First-principles data

Crystal; Case; Method; Remark; Core-level Ga 2p3/2 binding energy (from the vacuum level of the adsorbate-free surface, calibrated to one measured line) [eV]
clean (110) surface of GaAs; "surface Ga atom (bonded to 3 As, and to N of the adsorbate; 0.4 Å below the adsorbate-free surface's top heavy atom) beside intact adsorbed N2H4, coverage 0.74 per nm²"; PBEsol ΔSCF on r2SCAN+rVV10 geometries; "its lab check passed, but had no case like this; its calibration, in a metal, may not carry over"; 1121.70
amorphous InGaZnO4 with 6.9 OH per nm²; "surface Ga atom (bonded to 4 O, and to O of the adsorbate; 1.0 Å below the adsorbate-free surface's top heavy atom) beside the adsorbed product of the step O-Ti(OiPr)3* + H2O → O-Ti(OH)(OiPr)2* + iPrOH (earlier: Ti(OiPr)4 binds at O-H and loses OiPr as iPrOH), coverage 0.86 per nm²"; r2SCAN ΔSCF on r2SCAN+rVV10 geometries; "its lab check passed, but had no case like this; one small patch, and a learned potential made the glass; the surface is metastable, as it has a lower form; its calibration, in a metal, may not carry over; the product may have lower forms"; 1122.02
OH/H-terminated Si(100)-(2×1) (one of each per dimer, all OH on the same side of the dimer row); "Ga atom (in C2H6Ga; bonded to 2 C, and to 2 O of the surface) of the adsorbed product of the step O-H* + GaMe3 → O-GaMe2* + CH4, coverage 0.85 per nm²"; HSE06 ΔSCF on r2SCAN+rVV10 geometries; "its lab check passed, but had no case like this; the surface is metastable, as it has a lower form; its calibration, in a metal, may not carry over; the product may have lower forms"; 1121.89
pristine β-Ga2O3(010); "surface Ga atom (bonded to 3 O, and to Cl of the adsorbate; 0.2 Å below the adsorbate-free surface's top heavy atom) beside intact adsorbed HfCl4, coverage 0.73 per nm²"; HSE06 ΔSCF on r2SCAN+rVV10 geometries; "its lab check passed, but had no case like this; the surface is metastable, as it has a lower form; its calibration, in a metal, may not carry over; at best metastable, as a reacted form is lower; a bond of the surface opens"; 1123.46
AlN(0001), with three F for every four top Al atoms; "Ga atom (in C2H6Ga; bonded to 2 C, and to 2 F of the surface) of reacted GaMe3 (split into C2H6Ga (on Al and F) and CH3 (on Al)), coverage 1.00 per nm²"; PBEsol ΔSCF on r2SCAN+rVV10 geometries; "its lab check passed, but had no case like this; the slab has an unscreened polarization field; the slab's own field lowers the top's lines by roughly 0.55 eV against the substrate's; its calibration, in a metal, may not carry over; other products may be lower"; 1124.27